Computed values

Li2SrNb2O7 [Cmcm] by RPBE (remark: doubtful: it includes the strain energy of another functional's geometry) → ΔE_f -2.53 eV per atom
hexagonal indium mononitride by SevenNet-l3i5+D3(BJ) (machine-learned potential) → ΔE_f -0.04 eV per atom; vs experiment: formation enthalpy -4.8 kcal/mol (298 K)
Pt3PdGeSi3 [Pm, monoclinic] by PET-MAD-S 1.6 (machine-learned potential) → ΔE_f -0.61 eV per atom
ε-iron monosilicide [P2_13, cubic] by DFT-PBEsol → ΔE_f -0.63 eV per atom; vs experiment: formation enthalpy -75 kJ/mol